Relaxed structures from a DFT study of these cases:
- O on N's site with added H near the interface of pseudomorphic Al0.25Ga0.75N on GaN(0001)
- O on N's site near the interface of pseudomorphic Al0.25Ga0.75N on GaN(0001)

They can include metastable forms and reference structures, such as a clean host or a free molecule. Learned potentials proposed many of the starting structures, and made any amorphous part.

A periodic cell (Al20Ga140HN159O, charge +2), relaxed in r2SCAN:
321
Lattice="12.7344 0 0 0 11.0283 0 0 0 25.7721" pbc="T T T"
N -0.001 1.841 0.722
N 3.182 1.839 0.673
N 6.366 1.84 0.715
N 9.55 1.839 0.673
N 1.588 4.594 0.722
N 4.775 4.594 0.716
N 7.957 4.594 0.716
N 11.144 4.594 0.722
N -0.001 7.353 0.674
N 3.182 7.354 0.717
N 6.366 7.352 0.669
N 9.55 7.354 0.717
N 1.592 10.109 0.718
N 4.772 10.108 0.715
N 7.96 10.108 0.715
N 11.14 10.109 0.718
Ga 1.597 0.921 1.332
Ga 4.77 0.921 1.329
Ga 7.962 0.921 1.329
Ga 11.135 0.921 1.332
Ga -0.001 3.676 1.346
Ga 3.184 3.671 1.331
Ga 6.366 3.676 1.341
Ga 9.548 3.671 1.331
Ga 1.586 6.437 1.332
Ga 4.78 6.437 1.33
Ga 7.952 6.437 1.33
Ga 11.146 6.437 1.331
Ga -0.001 9.185 1.332
Ga 3.183 9.19 1.342
Ga 6.366 9.184 1.328
Ga 9.549 9.19 1.342
N 1.592 0.919 3.301
N 4.772 0.919 3.293
N 7.96 0.919 3.293
N 11.139 0.918 3.301
N 3.182 3.673 3.299
N 6.366 3.676 3.299
N 9.549 3.673 3.3
N 12.733 3.674 3.319
N 1.589 6.433 3.299
N 4.776 6.434 3.293
N 7.956 6.434 3.293
N 11.143 6.433 3.299
N 3.182 9.189 3.302
N 6.366 9.187 3.29
N 9.55 9.189 3.302
N 12.733 9.188 3.298
Ga -0.001 1.828 3.913
Ga 3.186 1.836 3.921
Ga 6.366 1.837 3.915
Ga 9.546 1.836 3.922
Ga 1.597 4.598 3.913
Ga 4.777 4.597 3.916
Ga 7.955 4.597 3.917
Ga 11.135 4.598 3.912
Ga -0.001 7.353 3.922
Ga 3.186 7.351 3.918
Ga 6.366 7.352 3.921
Ga 9.546 7.351 3.918
Ga 1.592 10.106 3.919
Ga 4.777 10.108 3.916
Ga 7.955 10.108 3.916
Ga 11.14 10.106 3.92
N -0.001 1.832 5.91
N 3.184 1.837 5.889
N 6.366 1.838 5.878
N 9.548 1.836 5.89
N 1.589 4.593 5.905
N 4.774 4.595 5.882
N 7.958 4.595 5.882
N 11.144 4.593 5.905
N 3.182 7.347 5.884
N 6.366 7.35 5.883
N 9.551 7.348 5.884
N -0.001 7.353 5.888
N 1.591 10.108 5.889
N 4.776 10.106 5.879
N 7.956 10.106 5.879
N 11.141 10.109 5.889
Ga -0.001 3.672 6.413
Ga 1.605 0.911 6.504
Ga 4.782 0.912 6.502
Ga 7.95 0.912 6.502
Ga 11.128 0.911 6.504
Ga 3.194 3.673 6.503
Ga 6.366 3.674 6.504
Ga 9.538 3.673 6.503
Ga 1.591 6.442 6.507
Ga 4.777 6.432 6.508
Ga 7.955 6.432 6.508
Ga 11.141 6.443 6.507
Ga -0.001 9.191 6.508
Ga 3.189 9.186 6.504
Ga 6.366 9.187 6.508
Ga 9.543 9.187 6.504
N 1.599 0.926 8.486
N 4.779 0.913 8.462
N 7.953 0.913 8.462
N 11.133 0.926 8.486
O 12.733 3.637 8.527
N 3.175 3.675 8.468
N 6.366 3.673 8.469
N 9.557 3.674 8.468
N 1.579 6.425 8.472
N 4.773 6.431 8.469
N 7.959 6.43 8.469
N 11.154 6.425 8.472
N -0.001 9.193 8.475
N 3.185 9.186 8.469
N 6.366 9.187 8.469
N 9.547 9.186 8.469
Ga -0.001 1.728 9.103
Ga 3.212 1.841 9.09
Ga 6.366 1.836 9.098
Ga 9.52 1.841 9.091
Ga 1.663 4.634 9.135
Ga 4.786 4.601 9.107
Ga 7.946 4.601 9.108
Ga 11.068 4.635 9.136
Ga -0.001 7.359 9.115
Ga 3.192 7.352 9.104
Ga 6.366 7.353 9.105
Ga 9.54 7.351 9.104
Ga 1.601 10.089 9.097
Ga 4.782 10.106 9.105
Ga 7.95 10.106 9.104
Ga 11.131 10.089 9.097
N 3.244 1.866 11.04
N 9.489 1.866 11.04
N 6.366 1.85 11.053
N -0.001 1.901 11.086
N 1.595 4.607 11.059
N 4.773 4.604 11.061
N 7.958 4.603 11.061
N 11.137 4.607 11.06
N 3.186 7.345 11.058
N 9.546 7.345 11.058
N -0.001 7.367 11.064
N 6.366 7.355 11.057
N 1.6 10.104 11.055
N 4.779 10.115 11.063
N 7.953 10.115 11.062
N 11.132 10.104 11.055
Ga 1.828 0.841 11.722
Ga 10.904 0.841 11.722
Ga 4.818 0.918 11.716
Ga 7.913 0.918 11.715
Ga 3.199 3.693 11.724
Ga 6.365 3.685 11.702
Ga 9.532 3.693 11.724
Ga 12.733 3.766 11.734
Ga 4.784 6.437 11.713
Ga 7.949 6.436 11.713
Ga 1.594 6.458 11.72
Ga 11.138 6.459 11.72
Ga -0.001 9.199 11.722
Ga 3.207 9.167 11.702
Ga 6.366 9.185 11.711
Ga 9.524 9.168 11.702
H -0.001 1.397 11.977
N 1.625 0.944 13.643
N 11.107 0.944 13.643
N 6.366 3.681 13.641
N 12.733 3.687 13.649
N 3.182 9.195 13.639
N 9.549 9.195 13.639
N 4.744 0.943 13.664
N 7.988 0.943 13.664
N 3.181 3.648 13.667
N 9.55 3.648 13.666
N 1.559 6.457 13.665
N 4.805 6.457 13.665
N 7.927 6.456 13.665
N 11.172 6.457 13.665
N 6.366 9.16 13.664
N 12.733 9.163 13.666
Ga 6.366 1.848 14.301
Al 3.194 1.852 14.29
Al 9.538 1.852 14.29
Ga 12.733 1.854 14.313
Ga 1.597 4.607 14.307
Ga 4.779 4.604 14.298
Ga 7.952 4.604 14.298
Ga 11.134 4.607 14.307
Ga 3.187 7.356 14.299
Al 6.366 7.358 14.281
Ga 9.545 7.356 14.299
Al 12.733 7.356 14.284
Ga 1.593 10.104 14.301
Ga 4.777 10.112 14.297
Ga 7.955 10.113 14.297
Ga 11.139 10.104 14.301
N 3.181 1.843 16.168
N 9.551 1.843 16.168
N -0.001 1.877 16.24
N 6.366 1.879 16.244
N 1.56 4.582 16.246
N 4.805 4.582 16.243
N 7.927 4.582 16.243
N 11.172 4.582 16.246
N -0.001 7.358 16.168
N 3.182 7.393 16.243
N 6.366 7.357 16.167
N 9.55 7.393 16.243
N 1.622 10.098 16.241
N 4.743 10.096 16.242
N 7.989 10.097 16.242
N 11.11 10.098 16.241
Ga 1.601 0.926 16.864
Ga 4.769 0.926 16.86
Ga 7.963 0.926 16.86
Ga 11.131 0.926 16.864
Ga 3.184 3.675 16.863
Al 6.366 3.681 16.855
Ga 9.547 3.675 16.863
Al 12.733 3.684 16.858
Ga 1.584 6.444 16.862
Ga 4.782 6.442 16.859
Ga 7.95 6.442 16.859
Ga 11.148 6.444 16.862
Al 3.184 9.194 16.854
Ga 6.366 9.186 16.858
Al 9.547 9.194 16.854
Ga 12.733 9.187 16.861
N 6.366 3.68 18.739
N 12.733 3.678 18.739
N 3.181 9.194 18.738
N 9.55 9.194 18.738
N 1.623 0.942 18.808
N 4.741 0.942 18.808
N 7.991 0.942 18.807
N 11.109 0.942 18.808
N 3.182 3.642 18.809
N 9.55 3.642 18.809
N 1.557 6.456 18.809
N 4.807 6.456 18.808
N 7.925 6.456 18.808
N 11.175 6.456 18.809
N 6.366 9.156 18.807
N 12.733 9.156 18.807
Ga -0.001 1.849 19.423
Al 3.183 1.842 19.419
Ga 6.366 1.849 19.42
Al 9.549 1.842 19.419
Ga 1.585 4.595 19.421
Ga 4.78 4.596 19.42
Ga 7.951 4.596 19.42
Ga 11.147 4.596 19.421
Al -0.001 7.356 19.419
Ga 3.183 7.363 19.42
Al 6.366 7.356 19.417
Ga 9.549 7.363 19.42
Ga 1.597 10.109 19.421
Ga 4.768 10.109 19.419
Ga 7.964 10.109 19.419
Ga 11.135 10.109 19.421
N 3.182 1.841 21.304
N 9.55 1.841 21.304
N -0.001 7.355 21.304
N 6.366 7.355 21.302
N -0.001 1.879 21.375
N 6.366 1.878 21.372
N 1.557 4.579 21.374
N 4.807 4.579 21.373
N 7.925 4.579 21.373
N 11.175 4.579 21.374
N 3.182 7.393 21.373
N 9.55 7.393 21.373
N 1.623 10.093 21.373
N 4.741 10.093 21.372
N 7.991 10.093 21.372
N 11.109 10.093 21.373
Ga 1.597 0.925 21.98
Ga 4.768 0.925 21.978
Ga 7.964 0.925 21.978
Ga 11.135 0.925 21.98
Ga 3.182 3.671 21.979
Al 6.366 3.679 21.978
Ga 9.55 3.671 21.979
Al 12.733 3.679 21.981
Ga 1.584 6.439 21.979
Ga 4.781 6.44 21.977
Ga 7.951 6.44 21.977
Ga 11.148 6.44 21.979
Ga -0.001 9.185 21.979
Al 3.182 9.193 21.979
Ga 6.366 9.185 21.977
Al 9.549 9.193 21.979
N 1.625 0.941 23.936
N 4.739 0.941 23.934
N 7.993 0.941 23.934
N 11.107 0.941 23.936
N 3.182 3.638 23.935
N 9.55 3.638 23.935
N 6.366 3.678 23.871
N 12.733 3.677 23.874
N 1.556 6.454 23.936
N 4.809 6.455 23.933
N 7.923 6.455 23.933
N 11.176 6.454 23.936
N 3.182 9.192 23.871
N 6.366 9.152 23.933
N 9.55 9.192 23.871
N 12.733 9.151 23.936
Ga -0.001 1.844 24.535
Al 3.182 1.84 24.542
Ga 6.366 1.844 24.531
Al 9.55 1.839 24.542
Ga 1.587 4.594 24.534
Ga 4.778 4.595 24.531
Ga 7.954 4.595 24.531
Ga 11.145 4.594 24.534
Al -0.001 7.353 24.543
Ga 3.183 7.358 24.532
Al 6.366 7.354 24.54
Ga 9.55 7.358 24.531
Ga 1.594 10.108 24.533
Ga 4.771 10.108 24.53
Ga 7.961 10.108 24.53
Ga 11.137 10.108 24.533

A periodic cell (Al20Ga140HN159O, charge +2), relaxed in HSE06:
321
Lattice="12.7344 0 0 0 11.0283 0 0 0 25.7721" pbc="T T T"
N 3.183 1.832 0.66
N 6.367 1.841 0.707
N 9.547 1.838 0.665
N 12.73 1.834 0.707
N 1.587 4.596 0.738
N 4.782 4.59 0.7
N 7.955 4.595 0.708
N 11.136 4.59 0.704
N 0.001 7.351 0.688
N 3.179 7.353 0.733
N 6.37 7.356 0.657
N 9.543 7.358 0.702
N 1.592 10.115 0.7
N 4.779 10.111 0.701
N 7.959 10.109 0.708
N 11.131 10.111 0.703
Ga 1.595 0.925 1.318
Ga 4.775 0.921 1.318
Ga 7.96 0.92 1.322
Ga 11.129 0.921 1.318
Ga 3.199 3.66 1.3
Ga 6.37 3.673 1.333
Ga 9.541 3.668 1.32
Ga 12.716 3.665 1.315
Ga 1.586 6.438 1.328
Ga 4.796 6.429 1.299
Ga 7.952 6.436 1.318
Ga 11.126 6.429 1.299
Ga 3.186 9.21 1.312
Ga 6.368 9.185 1.32
Ga 9.545 9.191 1.333
Ga 12.729 9.205 1.299
N 1.592 0.924 3.29
N 4.78 0.921 3.284
N 7.959 0.919 3.287
N 11.131 0.922 3.288
N 3.207 3.654 3.267
N 6.369 3.675 3.295
N 9.545 3.673 3.29
N 12.708 3.657 3.284
N 4.805 6.423 3.263
N 7.955 6.431 3.285
N 11.113 6.424 3.266
N 3.188 9.223 3.272
N 6.366 9.186 3.287
N 9.547 9.189 3.296
N 12.726 9.221 3.264
N 1.589 6.435 3.401
Ga 1.597 4.5 3.819
Ga 3.275 7.404 3.827
Ga 12.642 7.406 3.83
Ga 3.194 1.822 3.919
Ga 6.37 1.838 3.918
Ga 9.541 1.838 3.921
Ga 12.723 1.816 3.909
Ga 4.785 4.592 3.913
Ga 7.955 4.596 3.918
Ga 11.124 4.594 3.905
Ga 6.381 7.354 3.922
Ga 9.53 7.354 3.918
Ga 1.59 10.116 3.912
Ga 4.79 10.122 3.918
Ga 7.955 10.112 3.918
Ga 11.126 10.12 3.917
Ga 1.59 6.444 5.747
N 1.59 4.558 5.841
N 3.219 7.373 5.824
N 12.695 7.376 5.826
N -0.001 1.839 5.896
N 3.183 1.838 5.882
N 6.365 1.838 5.88
N 9.548 1.839 5.883
N 4.769 4.597 5.877
N 7.958 4.596 5.882
N 11.143 4.598 5.891
N 6.364 7.35 5.883
N 9.551 7.35 5.882
N 1.589 10.107 5.877
N 4.772 10.108 5.88
N 7.956 10.108 5.88
N 11.143 10.11 5.882
Ga 12.724 3.674 6.423
Ga 1.599 0.915 6.512
Ga 4.78 0.916 6.517
Ga 7.953 0.916 6.517
Ga 11.129 0.915 6.513
Ga 3.198 3.67 6.511
Ga 6.367 3.673 6.514
Ga 9.537 3.67 6.512
Ga 4.78 6.428 6.518
Ga 7.955 6.432 6.517
Ga 11.134 6.438 6.513
Ga 0 9.201 6.517
Ga 3.183 9.198 6.516
Ga 6.366 9.19 6.518
Ga 9.545 9.192 6.514
H 1.593 6.432 7.712
N 1.589 0.925 8.472
N 4.773 0.918 8.472
N 7.958 0.919 8.473
N 11.141 0.932 8.471
O 0.009 3.681 8.477
N 3.166 3.67 8.47
N 6.361 3.675 8.474
N 9.562 3.674 8.471
N 4.765 6.432 8.474
N 7.96 6.429 8.473
N 11.155 6.43 8.471
N 3.179 9.185 8.475
N 6.365 9.188 8.473
N 9.551 9.191 8.474
N 12.732 9.188 8.474
N 1.579 6.425 8.716
Ga 12.731 1.749 9.147
Ga 3.194 1.824 9.125
Ga 6.367 1.834 9.12
Ga 9.538 1.834 9.124
Ga 4.78 4.596 9.125
Ga 7.949 4.596 9.12
Ga 6.371 7.353 9.117
Ga 9.535 7.359 9.12
Ga 1.593 10.101 9.127
Ga 4.782 10.112 9.121
Ga 7.953 10.11 9.119
Ga 11.133 10.109 9.121
Ga 1.656 4.566 9.207
Ga 11.069 4.637 9.151
Ga 3.24 7.385 9.183
Ga 12.678 7.392 9.185
N 3.182 1.838 11.068
N 6.365 1.835 11.07
N 9.549 1.838 11.066
N 12.732 1.843 11.065
N 1.586 4.581 11.106
N 4.766 4.596 11.073
N 7.962 4.595 11.068
N 11.147 4.594 11.067
N 6.365 7.349 11.065
N 9.552 7.346 11.069
N 3.188 7.353 11.109
N 12.723 7.359 11.106
N 1.586 10.112 11.074
N 4.774 10.109 11.071
N 7.955 10.109 11.07
N 11.145 10.114 11.07
Ga 1.599 0.919 11.73
Ga 4.777 0.917 11.724
Ga 7.955 0.917 11.721
Ga 11.129 0.918 11.728
Ga 3.196 3.661 11.746
Ga 6.366 3.673 11.71
Ga 9.54 3.668 11.727
Ga 12.724 3.669 11.738
Ga 1.587 6.442 11.747
Ga 4.786 6.431 11.74
Ga 7.954 6.434 11.721
Ga 11.134 6.439 11.745
Ga 3.185 9.2 11.729
Ga 6.366 9.186 11.721
Ga 9.546 9.191 11.71
Ga 12.73 9.202 11.743
N 6.365 3.676 13.649
N 9.55 9.189 13.649
N 1.618 0.938 13.676
N 4.743 0.936 13.674
N 7.987 0.936 13.672
N 11.111 0.937 13.674
N 3.183 3.64 13.686
N 9.55 3.642 13.673
N 12.729 3.674 13.662
N 1.559 6.448 13.686
N 4.805 6.448 13.684
N 11.168 6.447 13.685
N 7.927 6.45 13.672
N 3.18 9.193 13.662
N 6.364 9.154 13.673
N 12.732 9.159 13.686
Al 3.183 1.835 14.293
Ga 6.366 1.84 14.3
Al 9.547 1.838 14.286
Ga 12.731 1.836 14.311
Ga 1.588 4.592 14.312
Ga 4.779 4.593 14.309
Ga 7.954 4.595 14.301
Ga 11.138 4.593 14.313
Ga 3.185 7.355 14.309
Al 6.367 7.353 14.289
Ga 9.545 7.355 14.305
Al 12.73 7.353 14.295
Ga 1.591 10.11 14.312
Ga 4.775 10.109 14.305
Ga 7.958 10.108 14.299
Ga 11.135 10.108 14.307
N 3.181 1.837 16.179
N 9.549 1.838 16.174
N 6.365 1.873 16.249
N 7.927 4.577 16.249
N 6.366 7.352 16.177
N 12.732 7.352 16.18
N 7.987 10.091 16.248
N 12.732 1.872 16.255
N 1.559 4.577 16.256
N 4.804 4.577 16.255
N 11.17 4.577 16.256
N 3.181 7.387 16.255
N 9.548 7.387 16.252
N 1.62 10.093 16.257
N 4.744 10.092 16.253
N 11.109 10.092 16.253
Ga 1.597 0.923 16.865
Ga 4.767 0.923 16.86
Ga 7.964 0.923 16.856
Ga 11.131 0.923 16.862
Ga 3.182 3.667 16.863
Al 6.365 3.675 16.855
Ga 9.547 3.667 16.861
Al 12.732 3.676 16.86
Ga 1.582 6.438 16.864
Ga 4.782 6.438 16.861
Ga 7.949 6.437 16.86
Ga 11.147 6.438 16.863
Al 3.182 9.19 16.858
Ga 6.366 9.181 16.859
Al 9.547 9.19 16.855
Ga 12.731 9.182 16.863
N 6.364 3.676 18.743
N 12.732 3.676 18.747
N 3.181 9.19 18.746
N 9.549 9.19 18.744
N 1.622 0.938 18.817
N 4.741 0.938 18.812
N 7.989 0.938 18.809
N 11.108 0.938 18.813
N 3.181 3.639 18.815
N 9.549 3.639 18.813
N 1.557 6.452 18.816
N 4.805 6.452 18.814
N 7.924 6.452 18.812
N 11.173 6.452 18.815
N 6.365 9.153 18.812
N 12.732 9.152 18.815
Al 3.182 1.838 19.416
Ga 6.366 1.845 19.413
Al 9.548 1.838 19.413
Ga 12.731 1.846 19.417
Ga 1.583 4.591 19.419
Ga 4.78 4.591 19.417
Ga 7.95 4.591 19.414
Ga 11.147 4.591 19.418
Ga 3.181 7.36 19.418
Al 6.365 7.352 19.414
Ga 9.548 7.36 19.415
Al 12.732 7.352 19.417
Ga 1.596 10.104 19.418
Ga 4.766 10.105 19.415
Ga 7.963 10.106 19.413
Ga 11.133 10.105 19.416
N 3.182 1.84 21.305
N 9.548 1.838 21.302
N -0.001 7.351 21.308
N 6.364 7.352 21.303
N 6.366 1.875 21.37
N 12.732 1.877 21.375
N 1.557 4.578 21.378
N 4.805 4.577 21.376
N 7.924 4.576 21.371
N 11.173 4.577 21.377
N 3.18 7.389 21.377
N 9.549 7.389 21.373
N 1.622 10.089 21.377
N 4.74 10.09 21.373
N 7.989 10.091 21.37
N 11.109 10.09 21.374
Ga 1.597 0.924 21.966
Ga 4.767 0.924 21.966
Ga 7.964 0.923 21.968
Ga 11.132 0.924 21.968
Ga 3.18 3.668 21.972
Al 6.366 3.675 21.969
Ga 9.547 3.667 21.967
Al 12.733 3.677 21.975
Ga 1.582 6.437 21.975
Ga 4.78 6.438 21.971
Ga 7.949 6.436 21.966
Ga 11.148 6.438 21.972
Al 3.182 9.189 21.973
Ga 6.366 9.182 21.966
Al 9.547 9.191 21.969
Ga 12.731 9.181 21.972
N 1.623 0.94 23.927
N 4.74 0.94 23.926
N 7.991 0.939 23.928
N 11.105 0.94 23.928
N 3.179 3.638 23.937
N 9.547 3.636 23.928
N 0 3.677 23.875
N 6.367 3.675 23.864
N 1.555 6.453 23.942
N 4.806 6.455 23.935
N 7.922 6.451 23.926
N 11.176 6.454 23.936
N 12.731 9.149 23.936
N 3.182 9.188 23.872
N 6.367 9.152 23.925
N 9.546 9.191 23.864
Al 3.183 1.835 24.526
Ga 6.367 1.843 24.519
Al 9.547 1.838 24.531
Ga 12.731 1.839 24.516
Ga 1.585 4.594 24.528
Ga 4.782 4.591 24.513
Ga 7.952 4.593 24.519
Ga 11.14 4.591 24.514
Ga 3.181 7.356 24.526
Al 6.368 7.355 24.526
Ga 9.544 7.36 24.515
Al 12.732 7.352 24.538
Ga 1.594 10.11 24.512
Ga 4.774 10.109 24.514
Ga 7.96 10.108 24.52
Ga 11.131 10.109 24.515

A periodic cell (Al20Ga140HN159O, charge +1, net moment 1 μB), relaxed in HSE06:
321
Lattice="12.7344 0 0 0 11.0283 0 0 0 25.7721" pbc="T T T"
N 3.183 1.838 0.667
N 6.367 1.841 0.711
N 9.548 1.839 0.668
N 12.732 1.84 0.715
N 1.589 4.595 0.715
N 4.777 4.595 0.712
N 7.956 4.594 0.714
N 11.143 4.594 0.715
N 3.184 7.355 0.711
N 6.367 7.352 0.668
N 9.55 7.354 0.714
N 12.732 7.353 0.669
N 1.593 10.107 0.712
N 4.773 10.107 0.711
N 7.96 10.108 0.712
N 11.139 10.107 0.712
Ga 1.597 0.92 1.325
Ga 4.772 0.92 1.326
Ga 7.961 0.921 1.329
Ga 11.133 0.92 1.325
Ga 3.185 3.671 1.325
Ga 6.367 3.676 1.343
Ga 9.549 3.671 1.33
Ga 12.732 3.677 1.34
Ga 1.587 6.44 1.325
Ga 4.78 6.436 1.329
Ga 7.953 6.436 1.331
Ga 11.145 6.437 1.33
Ga 3.184 9.191 1.342
Ga 6.366 9.184 1.33
Ga 9.548 9.19 1.343
Ga 12.732 9.186 1.329
N 1.593 0.918 3.289
N 4.776 0.918 3.287
N 7.959 0.919 3.291
N 11.134 0.917 3.288
N -0.001 3.676 3.306
N 3.185 3.674 3.29
N 6.367 3.676 3.3
N 9.55 3.674 3.297
N 1.589 6.441 3.288
N 4.776 6.434 3.292
N 7.956 6.433 3.293
N 11.143 6.433 3.297
N 3.183 9.191 3.3
N 6.366 9.187 3.291
N 9.548 9.188 3.3
N 12.732 9.189 3.292
Ga 3.188 1.835 3.914
Ga 6.367 1.836 3.922
Ga 9.546 1.836 3.924
Ga 12.729 1.827 3.898
Ga 1.599 4.604 3.898
Ga 4.777 4.597 3.921
Ga 7.957 4.596 3.923
Ga 11.137 4.597 3.917
Ga 3.186 7.354 3.921
Ga 6.367 7.353 3.927
Ga 9.547 7.351 3.923
Ga 12.733 7.355 3.924
Ga 1.591 10.107 3.92
Ga 4.777 10.11 3.922
Ga 7.955 10.109 3.922
Ga 11.139 10.107 3.921
N 3.196 1.831 5.872
N 6.368 1.838 5.884
N 9.545 1.838 5.886
N 12.715 1.822 5.873
N 1.597 4.62 5.873
N 4.776 4.596 5.885
N 7.962 4.595 5.886
N 11.151 4.59 5.904
N 9.551 7.347 5.886
N 3.185 7.355 5.885
N 6.367 7.35 5.887
N 12.731 7.357 5.887
N 1.59 10.11 5.885
N 4.777 10.108 5.883
N 7.957 10.108 5.884
N 11.139 10.107 5.885
Ga 0.017 3.666 6.415
Ga 1.597 0.916 6.503
Ga 4.782 0.914 6.515
Ga 7.953 0.915 6.517
Ga 11.125 0.91 6.509
Ga 3.19 3.673 6.503
Ga 6.368 3.674 6.515
Ga 9.545 3.671 6.515
Ga 4.776 6.434 6.517
Ga 7.957 6.432 6.518
Ga 11.143 6.44 6.515
Ga 1.592 6.452 6.509
Ga 3.186 9.194 6.515
Ga 6.367 9.188 6.517
Ga 9.546 9.188 6.515
Ga 12.731 9.196 6.516
H 1.554 2.779 7.423
N 1.588 0.915 8.487
N 4.773 0.918 8.475
N 7.958 0.919 8.476
N 11.141 0.932 8.472
N 3.185 3.68 8.487
N 6.367 3.673 8.477
N 9.553 3.673 8.476
O 12.695 3.699 8.525
N 1.579 6.428 8.472
N 4.773 6.434 8.476
N 7.959 6.433 8.477
N 11.145 6.432 8.476
N 3.18 9.189 8.477
N 6.365 9.191 8.475
N 9.55 9.194 8.476
N 12.73 9.191 8.476
Ga 3.196 1.83 9.127
Ga 6.366 1.834 9.117
Ga 9.539 1.835 9.121
Ga 12.727 1.763 9.148
Ga 1.654 4.639 9.148
Ga 4.794 4.606 9.124
Ga 7.949 4.598 9.117
Ga 3.189 7.355 9.117
Ga 6.367 7.356 9.114
Ga 9.54 7.361 9.117
Ga 12.729 7.36 9.121
Ga 1.591 10.089 9.125
Ga 4.777 10.108 9.117
Ga 7.953 10.111 9.116
Ga 11.137 10.105 9.117
Ga 11.06 4.642 9.151
N 3.182 1.838 11.07
N 6.365 1.836 11.071
N 9.548 1.84 11.068
N 12.731 1.844 11.068
N 1.585 4.594 11.068
N 4.771 4.598 11.074
N 7.96 4.597 11.07
N 11.138 4.597 11.073
N 3.179 7.348 11.069
N 6.365 7.352 11.065
N 9.55 7.35 11.07
N 12.731 7.354 11.068
N 1.586 10.111 11.075
N 4.775 10.11 11.071
N 7.954 10.111 11.07
N 11.143 10.115 11.07
Ga 1.598 0.918 11.722
Ga 4.775 0.917 11.719
Ga 7.955 0.918 11.717
Ga 11.13 0.919 11.723
Ga 3.188 3.671 11.722
Ga 6.366 3.675 11.707
Ga 9.54 3.671 11.725
Ga 12.729 3.679 11.714
Ga 1.586 6.444 11.723
Ga 4.776 6.437 11.718
Ga 7.953 6.436 11.716
Ga 11.14 6.445 11.725
Ga 3.184 9.19 11.707
Ga 6.365 9.188 11.715
Ga 9.546 9.193 11.705
Ga 12.73 9.191 11.72
N 6.365 3.677 13.649
N 12.731 3.677 13.648
N 3.18 9.191 13.648
N 9.549 9.191 13.647
N 1.618 0.938 13.672
N 4.742 0.937 13.673
N 7.987 0.937 13.672
N 11.111 0.938 13.672
N 3.179 3.643 13.671
N 9.549 3.643 13.674
N 1.559 6.45 13.672
N 4.802 6.452 13.672
N 7.927 6.451 13.671
N 11.17 6.451 13.674
N 6.365 9.156 13.671
N 12.731 9.156 13.673
Al 3.182 1.838 14.282
Ga 6.365 1.84 14.296
Al 9.547 1.838 14.283
Ga 12.732 1.84 14.299
Ga 1.588 4.595 14.299
Ga 4.776 4.596 14.296
Ga 7.953 4.596 14.297
Ga 11.14 4.596 14.299
Ga 3.182 7.355 14.297
Al 6.365 7.354 14.28
Ga 9.546 7.356 14.296
Al 12.732 7.353 14.283
Ga 1.591 10.108 14.296
Ga 4.772 10.108 14.295
Ga 7.958 10.109 14.294
Ga 11.138 10.108 14.297
N 3.181 1.839 16.171
N 9.549 1.839 16.172
N 6.365 1.873 16.247
N 12.732 1.874 16.247
N 1.559 4.578 16.247
N 4.803 4.578 16.246
N 7.926 4.578 16.247
N 11.171 4.578 16.248
N 3.181 7.388 16.247
N 6.365 7.353 16.171
N 9.549 7.388 16.247
N 12.732 7.353 16.172
N 1.62 10.093 16.247
N 4.743 10.092 16.246
N 7.987 10.092 16.246
N 11.11 10.093 16.247
Al 6.365 3.676 16.85
Ga 1.597 0.924 16.856
Ga 4.766 0.923 16.854
Ga 7.964 0.923 16.855
Ga 11.133 0.924 16.856
Ga 3.182 3.668 16.855
Ga 9.548 3.668 16.856
Al 12.732 3.677 16.852
Ga 1.582 6.438 16.856
Ga 4.781 6.438 16.854
Ga 7.949 6.438 16.855
Ga 11.147 6.439 16.856
Al 3.181 9.191 16.85
Ga 6.365 9.182 16.854
Al 9.548 9.191 16.85
Ga 12.732 9.183 16.855
N 6.365 3.677 18.739
N 12.732 3.676 18.741
N 3.181 9.191 18.739
N 9.549 9.191 18.74
N 1.622 0.938 18.809
N 4.741 0.938 18.808
N 7.989 0.938 18.808
N 11.108 0.938 18.809
N 3.181 3.639 18.808
N 9.549 3.639 18.809
N 1.557 6.452 18.809
N 4.806 6.452 18.808
N 7.925 6.452 18.808
N 11.173 6.452 18.809
N 6.365 9.153 18.808
N 12.732 9.153 18.808
Al 3.182 1.838 19.413
Ga 6.365 1.846 19.413
Al 9.549 1.838 19.413
Ga 12.732 1.846 19.415
Ga 1.583 4.591 19.415
Ga 4.78 4.592 19.414
Ga 7.95 4.592 19.414
Ga 11.147 4.592 19.415
Ga 3.182 7.36 19.414
Al 6.365 7.353 19.412
Ga 9.549 7.361 19.414
Al 12.732 7.353 19.413
Ga 1.597 10.106 19.414
Ga 4.767 10.106 19.413
Ga 7.964 10.106 19.414
Ga 11.133 10.105 19.414
N 3.182 1.838 21.302
N 9.549 1.838 21.302
N 6.366 7.352 21.301
N 12.733 7.352 21.302
N 6.366 1.875 21.37
N 12.733 1.875 21.372
N 1.558 4.577 21.372
N 4.806 4.577 21.371
N 7.925 4.577 21.371
N 11.173 4.577 21.372
N 3.182 7.389 21.371
N 9.549 7.389 21.371
N 1.622 10.091 21.371
N 4.742 10.091 21.37
N 7.99 10.091 21.37
N 11.108 10.091 21.371
Ga 1.598 0.924 21.973
Ga 4.766 0.923 21.972
Ga 7.965 0.923 21.972
Ga 11.133 0.923 21.973
Ga 3.182 3.668 21.973
Al 6.366 3.676 21.973
Ga 9.549 3.668 21.973
Al 12.732 3.676 21.975
Ga 1.583 6.438 21.973
Ga 4.782 6.438 21.972
Ga 7.95 6.438 21.973
Ga 11.148 6.438 21.973
Al 3.182 9.191 21.973
Ga 6.365 9.182 21.972
Al 9.549 9.19 21.974
Ga 12.732 9.182 21.972
N 1.624 0.939 23.931
N 4.74 0.939 23.93
N 7.992 0.939 23.93
N 11.107 0.939 23.931
N 3.182 3.637 23.931
N 9.549 3.637 23.931
N 6.366 3.676 23.868
N 12.733 3.676 23.87
N 1.556 6.453 23.931
N 4.809 6.453 23.93
N 7.923 6.453 23.931
N 11.175 6.453 23.931
N 3.182 9.19 23.867
N 6.366 9.15 23.93
N 9.549 9.19 23.868
N 12.732 9.151 23.93
Al 3.183 1.838 24.537
Ga 6.366 1.843 24.527
Al 9.549 1.838 24.538
Ga 12.733 1.843 24.528
Ga 1.586 4.593 24.528
Ga 4.779 4.593 24.527
Ga 7.953 4.593 24.529
Ga 11.145 4.593 24.529
Ga 3.183 7.357 24.527
Al 6.366 7.352 24.538
Ga 9.549 7.357 24.529
Al 12.732 7.352 24.538
Ga 1.595 10.106 24.527
Ga 4.77 10.106 24.527
Ga 7.962 10.107 24.528
Ga 11.136 10.106 24.527
